According to GGA-PBEsol, a single adatom of W on Cu(100) with one quarter of its top-layer sites taken by Pd (remark: not checked against measurements; functionals disagree on its spin; the added element's arrangement is assumed) has a hopping diffusion barrier in the easiest direction of 0.973 eV and a barrier for exchange with a surface atom of 0.353 eV.
At the r²SCAN+rVV10 level, a single ruthenium adatom on platinum (111) subjected to 3% in-plane biaxial compression (remark: not checked against measurements) shows a hopping diffusion barrier in the easiest direction of 0.143 eV.
According to rev-vdW-DF2, a lone Fe adatom on TiN(111) with a complete NH adlayer where the next N atoms would sit (remark: the same calculation in r2SCAN+rVV10 missed its lab check on barriers; an idealized termination) has a hopping diffusion barrier in the easiest direction of 1.215 eV.
At the RPBE level, a single Ta adatom on bare NiSi(010), in the setting Pnma, whose b is the shortest axis (remark: the same calculation in r2SCAN+rVV10 missed its lab check on barriers; a lower route may have been missed; the adatom is metastable, as it's lower once it enters or rearranges the surface; it may sink or react before it hops; probably depends on the cell's size; the thin slab distorts; the surface is metastable, as it has a lower form) shows a hopping diffusion barrier in the easiest direction of 1.445 eV.
According to RPBE, a H adatom on Ag(100) (remark: the same calculation in r2SCAN+rVV10 missed its lab check on barriers) has a hopping diffusion barrier in the easiest direction of 0.012 eV.
According to RPBE, an Y adatom on Au(111) (remark: the same calculation in r2SCAN+rVV10 missed its lab check on barriers) has a hopping diffusion barrier in the easiest direction of 0.058 eV and a barrier for exchange with a surface atom of 0.113 eV.
At the GGA-PBEsol level, a single adatom of Cu on Al(111) with one quarter of its top-layer sites taken by Pb (remark: not checked against measurements; the adatom is metastable, as it's lower once it enters or rearranges the surface; the added element's arrangement is assumed) shows a hopping diffusion barrier in the easiest direction of 0.728 eV and a barrier for exchange with a surface atom of 0.537 eV.
At the GGA-PBEsol level, a single Cr adatom on Pd(100) (remark: the same calculation in r2SCAN+rVV10 missed its lab check on barriers) shows a hopping diffusion barrier in the easiest direction of 0.884 eV and a barrier for exchange with a surface atom of 0.368 eV.
At the GGA-PBEsol level, a single Pt adatom on Cl-terminated Si(111) (one Cl per surface Si atom) (remark: the same calculation in r2SCAN+rVV10 missed its lab check on barriers; the adatom is metastable, as it's lower once it enters or rearranges the surface; it may sink or react before it hops; it lies within the top layers, so is no ordinary adatom; the saddle lies beneath the surface) shows a hopping diffusion barrier in the easiest direction of 0.254 eV.
According to HSE06//r²SCAN+rVV10, a single Si adatom on clean InP(110) (remark: the same calculation in r2SCAN+rVV10 missed its lab check on barriers; the adatom is metastable, as it's lower once it enters or rearranges the surface) has a hopping diffusion barrier in the easiest direction of 0.452 eV and a hopping diffusion barrier in the second easiest direction of 0.779 eV.
At the r²SCAN+rVV10 level, a single Si adatom on clean RuAl(110) (remark: this method missed its lab check on barriers; the program warned about an electronic state; the slab's magnetism may be an artefact) shows a hopping diffusion barrier in the easiest direction of 1.369 eV.
At the GGA-PBEsol level, a single adatom of W on Ru(0001) with one quarter of its top-layer sites taken by Ir (remark: not checked against measurements; the added element's arrangement is assumed) shows a hopping diffusion barrier in the easiest direction of 0.721 eV.